1. monoclinic hafnia, Ru$_{Hf}$, spin state with total moment 2 μB for defect charge +2 and 3 μB for defect charge +1: DFT-r2SCAN (remark: a lower electronic state was found; from an extrapolated curve; such values missed their lab check) relaxation energy (charge +2, from the geometry of charge +1) 1.08 eV, Huang Rhys factor (charge +2, from the geometry of charge +1) 31